Task: estimate the HSE06 hybrid DFT result for a substitutional gallium impurity at the aluminum site in Cs2Al2P2O9 [P-1] (1 out of 4).
Answer: theoretical largest energy gap near the Fermi level 6.509 eV and theoretical HOMO-LUMO gap 6.509 eV